Simulation summary

magnesium zinc telluride (MgZn3Te4) (Pm, monoclinic)
functional: DFT (PBEsol)
heat of formation: -0.49 eV atom⁻¹

intermetallic VPt2Ag (P4/mmm, tetragonal)
functional: DFT (PBEsol)
heat of formation: -0.38 eV atom⁻¹

HgLaO6I (P312, trigonal)
functional: MS1
heat of formation: -1.32 eV atom⁻¹

tantalum molybdenum tungsten nitride (TaMo2WN4) (Amm2, orthorhombic)
functional: RPA@r2SCAN
heat of formation: -0.50 eV atom⁻¹